Calculated properties

gaseous InMe3(py), name: trimethyl(pyridine)indium
functional: G0W0@ωB97X-D3(BJ)//ωB97X-D3(BJ)
electron binding energy of occupied level 1, numbered downward from the highest with degenerate levels taken together: 8.4 eV

gaseous BFBr2, name: dibromofluoroborane
functional: G0W0@ωB97X-D3(BJ)//ωB97X-D3(BJ)
electron binding energy of occupied level 1, numbered downward from the highest with degenerate levels taken together: 11.1 eV
electron binding energy of occupied level 2, numbered downward from the highest with degenerate levels taken together: 11.4 eV
electron binding energy of occupied level 3, numbered downward from the highest with degenerate levels taken together: 12.1 eV
electron binding energy of occupied level 4, numbered downward from the highest with degenerate levels taken together: 12.4 eV
electron binding energy of occupied level 5, numbered downward from the highest with degenerate levels taken together: 13.3 eV
electron binding energy of occupied level 6, numbered downward from the highest with degenerate levels taken together: 16.0 eV

gaseous Al(allyl), name: (allyl)aluminium
functional: G0W0@ωB97X-D3(BJ)//ωB97X-D3(BJ)
electron binding energy of occupied level 1, numbered downward from the highest with degenerate levels taken together: 8.2 eV

gaseous TiOF, name: fluorooxotitanium
functional: G0W0@ωB97X-D3(BJ)//ωB97X-D3(BJ)
remark: not checked against measurements
electron binding energy of occupied level 1, numbered downward from the highest with degenerate levels taken together: 8.3 eV
electron binding energy of occupied level 2, numbered downward from the highest with degenerate levels taken together: 11.2 eV
electron binding energy of occupied level 3, numbered downward from the highest with degenerate levels taken together: 11.5 eV
electron binding energy of occupied level 4, numbered downward from the highest with degenerate levels taken together: 13.7 eV
electron binding energy of occupied level 5, numbered downward from the highest with degenerate levels taken together: 14.3 eV
electron binding energy of occupied level 6, numbered downward from the highest with degenerate levels taken together: 26.5 eV

gaseous SiH2(SMe2), name: (dimethyl sulfide)dihydridosilicon
functional: G0W0@ωB97X-D3(BJ)//ωB97X-D3(BJ)
electron binding energy of occupied level 1, numbered downward from the highest with degenerate levels taken together: 7.7 eV
electron binding energy of occupied level 2, numbered downward from the highest with degenerate levels taken together: 10.4 eV
electron binding energy of occupied level 3, numbered downward from the highest with degenerate levels taken together: 10.9 eV
electron binding energy of occupied level 4, numbered downward from the highest with degenerate levels taken together: 12.6 eV
electron binding energy of occupied level 5, numbered downward from the highest with degenerate levels taken together: 13.8 eV
electron binding energy of occupied level 6, numbered downward from the highest with degenerate levels taken together: 15.3 eV

gaseous SiH2Br, name: bromosilyl radical
functional: G0W0@ωB97X-D3(BJ)//ωB97X-D3(BJ)
remark: not checked against measurements
electron binding energy of occupied level 1, numbered downward from the highest with degenerate levels taken together: 8.9 eV
electron binding energy of occupied level 2, numbered downward from the highest with degenerate levels taken together: 11.1 eV
electron binding energy of occupied level 3, numbered downward from the highest with degenerate levels taken together: 11.3 eV
electron binding energy of occupied level 4, numbered downward from the highest with degenerate levels taken together: 11.8 eV
electron binding energy of occupied level 5, numbered downward from the highest with degenerate levels taken together: 12.9 eV
electron binding energy of occupied level 6, numbered downward from the highest with degenerate levels taken together: 13.2 eV

gaseous MoOBr4, name: tetrabromooxomolybdenum
functional: G0W0@ωB97X-D3(BJ)//ωB97X-D3(BJ)
remark: not checked against measurements
electron binding energy of occupied level 1, numbered downward from the highest with degenerate levels taken together: 9.8 eV
electron binding energy of occupied level 2, numbered downward from the highest with degenerate levels taken together: 10.6 eV
electron binding energy of occupied level 3, numbered downward from the highest with degenerate levels taken together: 11.1 eV
electron binding energy of occupied level 4, numbered downward from the highest with degenerate levels taken together: 11.8 eV
electron binding energy of occupied level 5, numbered downward from the highest with degenerate levels taken together: 12.4 eV
electron binding energy of occupied level 6, numbered downward from the highest with degenerate levels taken together: 13.2 eV

gaseous SnF4(NCMe), name: (acetonitrile)tetrafluorotin
functional: G0W0@ωB97X-D3(BJ)//ωB97X-D3(BJ)
electron binding energy of occupied level 1, numbered downward from the highest with degenerate levels taken together: 14.0 eV

gaseous TiCl2(OEt), name: dichloro(ethoxo)titanium
functional: G0W0@ωB97X-D3(BJ)//ωB97X-D3(BJ)
remark: not checked against measurements
electron binding energy of occupied level 1, numbered downward from the highest with degenerate levels taken together: 8.7 eV
electron binding energy of occupied level 2, numbered downward from the highest with degenerate levels taken together: 11.2 eV
electron binding energy of occupied level 3, numbered downward from the highest with degenerate levels taken together: 11.8 eV
electron binding energy of occupied level 4, numbered downward from the highest with degenerate levels taken together: 11.9 eV
electron binding energy of occupied level 5, numbered downward from the highest with degenerate levels taken together: 11.9 eV
electron binding energy of occupied level 6, numbered downward from the highest with degenerate levels taken together: 12.0 eV

gaseous SiH2Me2, name: dimethylsilane
functional: G0W0@ωB97X-D3(BJ)//ωB97X-D3(BJ)
electron binding energy of occupied level 1, numbered downward from the highest with degenerate levels taken together: 11.4 eV
electron binding energy of occupied level 2, numbered downward from the highest with degenerate levels taken together: 11.7 eV
electron binding energy of occupied level 3, numbered downward from the highest with degenerate levels taken together: 11.9 eV
electron binding energy of occupied level 4, numbered downward from the highest with degenerate levels taken together: 14.2 eV
electron binding energy of occupied level 5, numbered downward from the highest with degenerate levels taken together: 14.7 eV
electron binding energy of occupied level 6, numbered downward from the highest with degenerate levels taken together: 17.0 eV

gaseous ReO2Me, name: methyldioxorhenium
functional: G0W0@ωB97X-D3(BJ)//ωB97X-D3(BJ)
remark: not checked against measurements
electron binding energy of occupied level 1, numbered downward from the highest with degenerate levels taken together: 9.0 eV
electron binding energy of occupied level 2, numbered downward from the highest with degenerate levels taken together: 11.7 eV
electron binding energy of occupied level 3, numbered downward from the highest with degenerate levels taken together: 11.9 eV
electron binding energy of occupied level 4, numbered downward from the highest with degenerate levels taken together: 13.0 eV
electron binding energy of occupied level 5, numbered downward from the highest with degenerate levels taken together: 13.7 eV
electron binding energy of occupied level 6, numbered downward from the highest with degenerate levels taken together: 14.0 eV

gaseous Li(dmae), name: (2-dimethylaminoethoxo)lithium
functional: G0W0@ωB97X-D3(BJ)//ωB97X-D3(BJ)
electron binding energy of occupied level 1, numbered downward from the highest with degenerate levels taken together: 7.8 eV

gaseous BF(NH3), name: amminefluoroboron
functional: G0W0@ωB97X-D3(BJ)//ωB97X-D3(BJ)
electron binding energy of occupied level 1, numbered downward from the highest with degenerate levels taken together: 9.8 eV
electron binding energy of occupied level 2, numbered downward from the highest with degenerate levels taken together: 11.5 eV
electron binding energy of occupied level 3, numbered downward from the highest with degenerate levels taken together: 16.8 eV
electron binding energy of occupied level 4, numbered downward from the highest with degenerate levels taken together: 17.6 eV

gaseous Cr(CO)5(PF3), name: pentacarbonyl(trifluorophosphine)chromium
functional: G0W0@ωB97X-D3(BJ)//ωB97X-D3(BJ)
remark: not checked against measurements
electron binding energy of occupied level 1, numbered downward from the highest with degenerate levels taken together: 8.5 eV
electron binding energy of occupied level 2, numbered downward from the highest with degenerate levels taken together: 12.7 eV
electron binding energy of occupied level 3, numbered downward from the highest with degenerate levels taken together: 14.3 eV
electron binding energy of occupied level 4, numbered downward from the highest with degenerate levels taken together: 14.6 eV
electron binding energy of occupied level 5, numbered downward from the highest with degenerate levels taken together: 14.9 eV
electron binding energy of occupied level 6, numbered downward from the highest with degenerate levels taken together: 16.0 eV

gaseous C2H5, name: ethyl radical
functional: G0W0@ωB97X-D3(BJ)//ωB97X-D3(BJ)
remark: not checked against measurements
electron binding energy of occupied level 1, numbered downward from the highest with degenerate levels taken together: 8.6 eV
electron binding energy of occupied level 2, numbered downward from the highest with degenerate levels taken together: 13.2 eV
electron binding energy of occupied level 3, numbered downward from the highest with degenerate levels taken together: 13.8 eV
electron binding energy of occupied level 4, numbered downward from the highest with degenerate levels taken together: 14.1 eV
electron binding energy of occupied level 5, numbered downward from the highest with degenerate levels taken together: 14.3 eV
electron binding energy of occupied level 6, numbered downward from the highest with degenerate levels taken together: 14.9 eV

gaseous La(SH), name: (sulfanyl)lanthanum
functional: G0W0@ωB97X-D3(BJ)//ωB97X-D3(BJ)
remark: not checked against measurements; spin-contaminated
electron binding energy of occupied level 1, numbered downward from the highest with degenerate levels taken together: 5.7 eV
electron binding energy of occupied level 2, numbered downward from the highest with degenerate levels taken together: 9.3 eV
electron binding energy of occupied level 3, numbered downward from the highest with degenerate levels taken together: 9.8 eV
electron binding energy of occupied level 4, numbered downward from the highest with degenerate levels taken together: 13.2 eV
electron binding energy of occupied level 5, numbered downward from the highest with degenerate levels taken together: 20.9 eV
electron binding energy of occupied level 6, numbered downward from the highest with degenerate levels taken together: 26.4 eV